Simulation summary

formula & symmetry & system & functional & max. displacement of host atoms [Å] \\
\hline
Sn$_{2}$Si$_{9}$C & P3m1, trigonal & neutral silicon self-interstitial, supercell of 36 atoms & r2SCAN & 1.495 \\
HfTa$_{5}$N$_{6}$ & P$\bar{3}$m1, trigonal & neutral nitrogen self-interstitial, supercell of 48 atoms & r2SCAN & 0.648 \\